1. Σ21 (111) twist grain boundary in fcc Ag: PBEsol + Landauer transport (remark: the same calculation in r2SCAN missed its lab check) RA product 0.0997 fΩ m², mean electron reflection probability 7.91 %, Landauer conductance per unit area 0.7933 ×10¹⁵ S/m²
2. ordered In₀.₂₅Al₀.₇₅P (No. 215), substitutional Mn on the Al site, ordered alloy: HSE06 minimum Mn–P interatomic distance in charge state +1 2.41 angstrom, displacement of Mn from the lattice site in charge state +1 0.01 angstrom, minimum Mn–P interatomic distance in charge state 0 2.42 angstrom, displacement of Mn from the lattice site in charge state 0 0.00 angstrom, minimum Mn–P interatomic distance in charge state -1 2.46 angstrom, displacement of Mn from the lattice site in charge state -1 0.00 angstrom
3. a-InZnO (In:Zn = 2:1), O atom (neighbours In at 2.04 Å (which has 4 O), In at 2.11 Å (6 O), In at 2.20 Å (5 O); 2.5 Å from the defect) at interstitial H (charge -1; as H on metal; nearest metals In at 1.8 Å, In at 1.8 Å, In at 3.2 Å, In at 3.5 Å and In at 3.6 Å): LAK ΔSCF on r²SCAN geometries (remark: not checked against measurements; a learned potential made the glass; usually not the lowest form at this charge; includes a lasting rearrangement of the glass; without the cell's charged background, about 0.2 eV higher per unit of positive charge) EB(O 1s) − ⟨EB(O 1s, defect-free film)⟩ -0.54 eV
4. bilayer of GaSe-type GaInSe2 (Se-In-Ga-Se from the bottom) on SnSe2 in AbC BccB stacking, stacking listed bottom to top, anions in uppercase, layers strained to a common in-plane lattice constant: HSE06 on r²SCAN+rVV10 geometries (remark: not checked against measurements) vacuum-aligned VBM (upper-side vacuum as zero, at 0.25 of the Γ-to-K path) -6.161 eV, layer 1 character of the valence-band maximum (bottom layer = 1) 22 %, layer 2 character of the valence-band maximum (bottom layer = 1) 78 %, conduction band minimum at M relative to the top vacuum level -4.829 eV, contribution of layer 1 from the bottom to the conduction band minimum 98 %, contribution of layer 2 from the bottom to the conduction band minimum 2 %
5. gas-phase dissociative ionization e⁻ + VEt3(OH) → VEt2(OH)⁺ (rearranged) + C2H5 + 2 e⁻: B2GP-PLYP-D3(BJ)//ωB97X-D3(BJ) (remark: not checked against measurements; spin-contaminated) thermodynamic energy threshold E_thr at 0 K 8.60 eV
6. In-Ga-Zn oxide (amorphous, 1:4:1 metal atomic ratio), Ga atom (bonded to 5 O at 1.90 to 1.98 Å), no defects, quench #3: HSE06 on r²SCAN geometries (remark: such values missed their lab check; a learned potential made the glass) ⁷¹Ga C_Q 16.3 MHz
7. Hf₂Si₂O₅N₂ with an amorphous structure, reaction Hf-N + H2 → Hf-H + H-N of one molecule with one Hf-N bond, Hf–N site (2.05 Å, chosen for a low product energy): attacked Hf bonded to 3 N, 3 O, leaving N to 1 Si, 2 Hf, angles 116°, 130° relative to the bond: PBE0-D3(BJ) on r²SCAN+rVV10 geometries (remark: a learned potential made the glass; the attacked bond doesn't fully break) calculated Γ-point band gap of the cell at the transition state 4.94 eV, calculated Eg(Γ) of the product cell 4.97 eV
8. amorphous In-Ga-Zn oxide (In:Ga:Zn = 1:3:6), mean spectrum of 8 random O atoms, defect-free, quenched sample 5, 1 eV broadening, energy scale calibrated to ZnO's measured peak: LAK with a full core hole on r²SCAN geometries (remark: such values missed their lab check; a learned potential made the glass) oxygen K-edge photoabsorption onset (defined by σ reaching 0.25 Mb) 532.05 eV, O K-edge XAS centroid (528–548 eV) 538.53 eV, oxygen K-shell absorption peak energy Ep (only peak) 534.5 eV
9. SrO-terminated tetragonal SrTiO₃(001), hydroxylated and reconstructed, with bridging OH (two Sr each) and lattice OH, and Cl in place of 6.6 OH per nm², reaction OH(surface) + 1/2 Cl2(g) → Cl(surface) + 1/2 O2(g) + 1/2 H2(g), 1.21 nm² supercell: HSE06//r²SCAN+rVV10 (remark: not checked against measurements; a rebuilt layer, which a real surface needn't reach) coverage-averaged reaction energy, 0 → this coverage 0.89 eV
10. glassy Ga₂O₃, Ga atom (bonded to 4 O; 3.00 Å from the defect) at an O vacancy holding one H (charge -1; as H on metal; the missing O was bonded to 3 Ga; nearest metals Ga at 1.9 Å, Ga at 1.9 Å, Ga at 2.0 Å, Ga at 2.6 Å and Ga at 3.2 Å): r2SCAN (remark: such values missed their lab check; a learned potential made the glass; metals trap two of the electrons) ⁷¹Ga C_Q 18.4 MHz, electric-field-gradient (EFG) asymmetry η 0.01
11. In₂O₃ (Ia-3) doped on In sites at an atomic ratio P/(P + In) = 6.25% (1.9×10²¹ cm⁻³), uncharged dopants in a regular array, each next to 6 oxygen atoms, r2SCAN lattice as before doping, point symmetry 2 at the dopant, SOC ignored: r2SCAN (remark: not checked against measurements; the host is distorted throughout the cell) Fermi energy above the conduction band edge for jellium doping of the pure host to the same electron density 2.331 eV
12. RuSi (No. 221), Na in solid solution, Δμi ≤ 0 and vacancy E_f ≥ 0 as the only bounds on the rich limits, no limits from other compounds: optB86b-vdW on r²SCAN geometries (remark: the same calculation in r2SCAN missed its lab check; this route is in doubt) equilibrium activation energy for diffusion by the Ru vacancy mechanism, relative to its most stable site (Ru-rich limit) 7.11 eV, Si-rich equilibrium activation enthalpy of diffusion via V_Ru, with its most stable site as the zero of energy 5.31 eV
13. IrO₂ (No. 136), Mg in an interstitial position: optB86b-vdW on r²SCAN geometries (remark: not checked against measurements) E_sol(Mg) vs. bulk Mg -0.48 eV
14. monoclinic ZrO₂, substitutional Tc on the Zr site, charge -1, spin 1, about C1 symmetry, nucleus: O with 3 Zr at 2.13 to 2.25 Å and 1 Tc at 2.22 Å, 2.22 Å from the atom with the most spin: DD-PBE0 on HSE06 geometries isotropic hyperfine interaction with the oxygen-17 nucleus -5.82 MHz, electron–nuclear dipolar coupling constant T for ¹⁷O (A∥ = A_iso + 2T) -1.94 MHz, ¹⁷O NQCC -1.51 MHz, atomic spin population (Voronoi partitioning) 0.028 electrons
15. Mo(110), with half a layer of O in threefold hollows (2×1), gain peak (mostly the O-H stretch of OH bonded to three Mo) in the infrared difference spectrum (after less before, reacting groups only, field normal to the surface, 20 cm-1 line width) of the step H2O → OH* + H* (H2O dissociates at a bond to H), 1.1 nm² cell: r²SCAN+rVV10 (remark: not checked against measurements; the product may have lower forms) IR intensity increase ΔI per cell, as one line of the same peak height 42 km/mol
16. ordered Hf₀.₅Zr₀.₅O₂ (No. 7), H in an interstitial position complexed with substitutional C on the O site, O position, neighbour shell 1 Hf + 2 Zr averaging 2.11 Å, spin moment 0 μB at q = +3, 1 μB at q = +2, metastable at q = +2: r²SCAN + one-dimensional multiphonon theory with HSE06 coupling (remark: it has rearranged away from the named sites; one charge is never the lowest (negative U); from an extrapolated curve; near or past the s-wave limit, so it only shows fast capture; such values missed their lab check badly, and real capture can be far faster) direct multiphonon electron capture cross-section at 300 K, charge state +3 5.8e-13 cm²
17. reaction Pt(CH3)2(cod)(g) + 5/2 chd(g) → Pt(s) + 7/2 C6H6(g) + C2H4(g) + C2H2(g) + 11/2 H2(g), chd: 1,3-cyclohexadiene, cod: 1,5-cyclooctadiene: CCSD(T) with measured sublimation enthalpies change in enthalpy on reaction, ΔH, at 298 K 1.93 eV
18. reaction Co(CO)4(g) + SiH3N(CH3)2(g) → CoSi(s) + CH3NCH2(g) + 4 CO(g) + 2 H2(g): r²SCAN+rVV10//rev-vdW-DF2 (remark: this method missed its lab check, putting depositions too far uphill) reaction energy without zero-point or thermal corrections 2.89 eV, free energy of reaction, ΔGr, at 200 °C and a partial pressure of 1 bar for each gas -0.53 eV, free energy of reaction, ΔGr, at 300 °C and a partial pressure of 1 bar for each gas -1.15 eV, free energy of reaction, ΔGr, at 400 °C and a partial pressure of 1 bar for each gas -1.78 eV
19. single Sb adatom on the hydroxylated (0001) surface of α-Al₂O₃, 15.3 bridging OH groups per square nanometre, adsorbed without reacting with the surface: HSE06+D3(BJ)//r²SCAN+rVV10 (remark: the same calculation in r2SCAN+rVV10 missed its lab check) energy required to remove the adatom from the surface to vacuum as a free atom 0.61 eV
20. α-cristobalite SiO₂(101) with a single-silanol density of 4.9 nm⁻², gain peak (mostly the bend of OH bonded to Si) in the infrared difference spectrum (after less before, reacting groups only, field normal to the surface, 20 cm-1 line width) of the step O-H* + Hf(NEt2)4 → O-Hf(NEt2)3* + HNEt2, 1.6 nm² surface cell: r²SCAN+rVV10 (remark: such values missed their lab check in r2SCAN+rVV10; the product may have lower forms) harmonic vibrational frequency 1231 cm⁻¹
21. layered hexagonal AlN co-doped with 16.7 cat% Mg and 16.7 cat% Si, held flat, film constrained in plane to the (0001) net of the wurtzite phase, equibiaxial strain +1%, alloy modeled by one Al₃₂Mg₈Si₈N₄₈ SQS: LDA (remark: not checked against measurements) energy referenced to the wurtzite film 329.9 meV per formula unit
22. RuCp2/Co(0001) (clean surface), molecular adsorbate, areal density 1.19 nm⁻²: vdW-DF2 (remark: the same calculation in r2SCAN+rVV10 missed its lab check; partly dissociated, with a bond stretched by over 18%; at best metastable, as a reacted form is lower in r2SCAN+rVV10) adsorption energy (negative if bound) 0.09 eV
23. amorphous Ga-Zn oxide (Ga:Zn = 5:1), O atom (bonded to 3 Ga; 2.72 Å from the defect) at interstitial H (charge +1; as a hydroxyl; nearest metals Ga at 2.4 Å, Ga at 2.5 Å, Ga at 2.9 Å, Ga at 3.1 Å and Zn at 3.3 Å): r2SCAN (remark: not checked against measurements; a learned potential made the glass; without the cell's charged background, about 0.2 eV higher per unit of positive charge; with the core hole its sign may differ) initial-state ΔBE(O 1s) vs. the O mean in the defect-free film 0.63 eV, initial-state contribution to the O 1s binding energy shift, referenced to the same atom with no defect present 0.04 eV
24. In-Ga-Zn oxide (amorphous, 2:1:2 metal atomic ratio), Zn atom (bonded to 4 O; 3.84 Å from the defect) at an O vacancy (charge 0; the missing O was bonded to 3 In and 1 Zn; nearest metals In at 1.7 Å, Zn at 1.8 Å, In at 2.1 Å, In at 2.6 Å and Zn at 3.5 Å): r2SCAN (remark: not checked against measurements; a learned potential made the glass; with the core hole its sign may differ) initial-state ΔBE(Zn 1s) vs. the Zn mean in the defect-free film 0.10 eV, initial-state contribution to the Zn 1s binding energy shift, referenced to the same atom with no defect present 0.05 eV
25. chlorinated monoclinic HfO₂(1̄11) with 2.3 terminal Cl per nm² and 6.9 bridging Cl per nm², one impact of a neutral 50 eV Ar atom, 0° off-normal, 0 K slab, initial line of flight 0.48 Å from Cl (1.1 Å above z = 0) and 1.72 Å from Hf (0.6 Å below), depth z positive into the slab from the outermost host atom: r²SCAN molecular dynamics (remark: one trajectory, not a mean) E_kin,slab(t = 39.7 fs) 31.62 eV, E_kin,slab(t = 92.7 fs) 16.53 eV, E_kin,slab(t = 131.1 fs) 15.10 eV, E_kin,slab(t = 165.2 fs) 17.87 eV, E_kin,slab(t = 201.2 fs) 15.54 eV, E_kin,slab(t = 241.3 fs) 15.95 eV
26. CH₃CH₂I* on Ir(111) at an acac precoverage of 3.1 nm⁻², 1.61 nm² cell, acac: acetylacetonate: rev-vdW-DF2 (remark: this method missed its lab check on clean surfaces; the layer has a lower arrangement that the search missed; the search may have missed a lower arrangement of the layer; the clean surface's cell may differ in width; it binds differently on the clean surface) change in adsorbate binding energy from the clean surface (positive = weakened, negative = strengthened) 0.79 eV
27. LiF(100) facet, ligand transfer F* + GaCl3 → Cl* + GaFCl2, which hands Cl to a top Li atom (originally bonded to 5 F), 1.18 nm² supercell: r²SCAN+rVV10 (remark: the product has a lower form) zero-point energy correction to the reaction energy, from separated reactants to separated products 0.02 eV
28. a-GaZnO (Ga:Zn = 2:1), Ga atom (bonded to 4 O; 3.34 Å from the defect) at an O vacancy holding one H (charge -1; as H on metal; the missing O was bonded to 2 Ga and 2 Zn; nearest metals Ga at 1.8 Å, Zn at 2.1 Å, Zn at 2.1 Å, Ga at 2.4 Å and Ga at 3.3 Å): r2SCAN (remark: not checked against measurements; a learned potential made the glass; metals trap two of the electrons; includes a lasting rearrangement of the glass; without the cell's charged background, about 0.2 eV higher per unit of positive charge; with the core hole its sign may differ) initial-state ΔBE(Ga 1s) vs. the Ga mean in the defect-free film -0.25 eV, initial-state contribution to the Ga 1s binding energy shift, referenced to the same atom with no defect present -0.20 eV
29. single Hf adatom at an A step (with a square microfacet) of Rh(111): transition-state theory on r²SCAN+rVV10 with PBEsol's prefactor (remark: this method missed its lab check on barriers; the slab's magnetism may be an artefact) terrace hopping rate per path at 25 °C 1.1e+07 s⁻¹, terrace hopping rate per path at 100 °C 1.2e+08 s⁻¹, terrace hopping rate per path at 250 °C 1.9e+09 s⁻¹, terrace hopping rate per path at 400 °C 8.9e+09 s⁻¹
30. a shorted capacitor of wurtzite Al0.67Sc0.33N (0001) between Pt(111) electrodes, 8 cation planes thick, ordered alloy with zigzag chains of the rarer cation, fcc Pt strained to fit the film, single domain, with 1/3 O added for each outermost cation at its top interface, polarized toward the top interface: PBEsol on r²SCAN+rVV10 geometries (remark: not checked against measurements; an interface reacted) out-of-plane E-field in the film (negative if depolarizing) -3.6 MV/cm
31. single Zn-for-Al substitution in the terminating Al plane of NiAl(100): BEEF-vdW on rescaled rev-vdW-DF2 geometries (remark: the same calculation in rev-vdW-DF2 missed its lab check on pure metals; the clean slab may be magnetic) ΔE_sub (Zn from Zn(s), Al to Al(s)) 0.01 eV
32. hydroxylated bixbyite In2O3(111), with 3.4 bridging OH per nm², N atom (in C8H25HfN4; bonded to H, 2 C and Hf; donating an H bond to O) of reacted Hf(NMe2)4 (turned into C8H25HfN4 (with H from the slab, on In and O)), coverage 0.56 per nm²: PBEsol ΔSCF on r²SCAN+rVV10 geometries (remark: its lab check passed, but had no case like this; other products may be lower) EB(N 1s) (adsorbate-free surface E_vac = 0, calibrated to one experimental line) 403.61 eV